| crystal | symmetry | case | experimental value | method | remark | result |
|---|---|---|---|---|---|---|
| RhSn2 | Fm-3m | - | - | RPA@r2SCAN | - | ΔHf -0.45 eV per atom |
| BaCo2Si | P63/mmc | -3.6% biaxial strain in (0001), no Poisson relaxation | - | LDA | - | mean density of states in a window of roughly ±0.2 eV centred on EF 1.084 states/eV per atom; maximum spin magnetic moment on a single atom 0.000 Bohr magnetons |
| TaSi3C4 | R3m | - | - | SevenNet-l3i5 (machine-learned potential) | - | elastic stiffness c44 62.16 GPa; polycrystalline Poisson's ratio ν (Hill average) 0.288; speed of sound (longitudinal, polycrystalline) 7.425 km s⁻¹; polycrystalline shear wave velocity 4.053 km s⁻¹; elastic-constant Debye temperature TD 597.8 K |
| BaSrCo4O8 | P-3 | -3% uniaxial strain along [0001] | - | BLYP | - | maximum spin magnetic moment on a single atom 2.143 Bohr magnetons |
| CsRbReO4 | I-4 | - | - | r2SCAN+rVV10 | - | maximum spin magnetic moment on a single atom 0.603 Bohr magnetons |
| chalcopyrite zinc tin phosphide | I-42d | biaxial ε∥ = -2%, (001) plane | - | HSE06 | - | strain component in the direction normal to (001) 1.884 % |
| Rh4Fe | R-3m | - | - | PET-OMat-S (machine-learned potential) | - | softest optical mode frequency at q = 0 (negative if unstable) 72.12 cm-1 |
| Ir2Co3Ag | P3m1 | - | - | r2SCAN | - | average volume per atom 13.3 A^3/atom |
| KIrS2 | P-3m1 | - | - | HISS | - | elastic-constant Debye temperature TD 337.9 K |
| rock-salt hafnium mononitride | - | +2.4% strain applied along the [111] axis | - | TASK | - | mean density of states in a window of roughly ±0.2 eV centred on EF 0.283 states/eV per atom; Fermi velocity averaged over the Fermi surface 11.33 10⁵ m/s |
| Ca2Ir3As4 | P4mm | +1.5% strain applied along the [001] axis | - | TM | - | theoretical band-gap energy 0.00 eV |
| tin(IV) sulfide (SnS2) | R-3m | - | - | rev-vdW-DF2 | - | average volume per atom 23.2 A^3/atom |
| Cd3SSeTe | Imm2 | - | - | PBEsol | without LO-TO splitting | highest phonon wavenumber at q = 0 (without LO–TO splitting) 247 cm-1 |
| Pb2Cd2SnSe5 | P-1 | P = 1 GPa | - | r2SCAN | - | maximum first-shell Sn–neighbour separation r_max 3.079 Å; ΔV/V0 -1.681 % |
| ScIn3C3 | P63/mmc | - | - | SG4 | - | ΔHf 0.55 eV per atom |
| RuNiPtAl | F-43m | - | - | LDA | - | mean density of states in a window of roughly ±0.2 eV centred on EF 1.455 states/eV per atom; Fermi velocity averaged over the Fermi surface 1.602 10⁵ m/s |
| VSn3Se8 | P-3m1 | - | - | r2SCAN+rVV10 | - | net magnetization 0.10 μB/atom |
| boron antimonide (BSb) | P42/mnm | - | - | PBEsol | - | average electron effective mass 0.36 m_0 |
| Y3Rh2Pt | P4/mmm | - | - | PET-OMAD-S (machine-learned potential) | - | bulk modulus 111 GPa |
| Sn2PTeSe3 | C2 | - | - | r2SCAN | - | mean density of states in a window of roughly ±0.4 eV centred on EF 0.332 states/eV per atom |
| MgLa2 | I4/mmm | P = 1.5 GPa | - | r2SCAN | - | a 3.969 Å; c-axis length 12.07 Å; density 5.277 g cm⁻³; average nearest-neighbour interatomic distance 3.382 Å; shortest center-to-vertex distance in the Mg coordination polyhedron 3.382 Å; maximum first-shell Mg–neighbour separation r_max 3.382 Å |
| Zn3STe2 | Imm2 | - | - | r2SCAN | - | average electron effective mass 0.14 m_0 |
| Li2TlGaSe4 | I-42m | under +1.5% shear between [001] and [110] | - | HSE06 | - | average nearest-neighbour interatomic distance 2.476 Å; shortest center-to-vertex distance in the Ga coordination polyhedron 2.417 Å; maximum first-shell Ga–neighbour separation r_max 2.422 Å |
| SrMnSO6 | P312 | - | - | PBEsol | - | average volume per atom 11.6 A^3/atom |
| chromium sulfide chloride (CrSCl) | P3m1 | - | - | SCAN0 | - | theoretical band-gap energy 4.13 eV |
| beryllia (BeO) | P42/mnm | - | BeO (phase not stated): refractive index 1.73 (single crystal, median index) | mBEEF | - | onset of the high-absorption region (α ≥ 10/μm) 9.120 eV; 589 nm reflectivity 6.019 %; n(589 nm) 1.650; Im(ñ) at 589 nm 0.000; n(193 nm) 1.765; Im(ñ) at 193 nm 0.000 |
| In2RuAlO6 | R-3 | - | - | MACE-MPA-0 (machine-learned potential) | - | average volume per atom 11.2 A^3/atom |
| Sc5Ge3 | P63/mcm | biaxial ε∥ = -1.5%, (0001) plane | - | HSE06 | - | theoretical band-gap energy 0.00 eV |
| C2H6Cd | P21/c | at 2 GPa | - | vdW-DF | - | theoretical smallest direct gap 4.181 eV |
| rhombohedral KNbO3 | R3m | +2% biaxial strain in the (10-10) plane, other dimensions held | - | B3PW91 | - | theoretical band-gap energy 3.93 eV |
| alpha-lithium nitride | - | - | - | PBE0 | - | theoretical smallest direct gap 2.891 eV |
| Ca3V2O7 | I4/mmm | - | - | PBEsol | - | mean density of states in a window of roughly ±0.4 eV centred on EF 0.288 states/eV per atom; spin polarization around the Fermi energy 2.05 %; maximum spin magnetic moment on a single atom 0.063 Bohr magnetons |